Calculated properties

At the MACE-MPA-0 (machine-learned potential) level, RuNiCu (Imm2) shows an E_f of 0.21 eV atom⁻¹.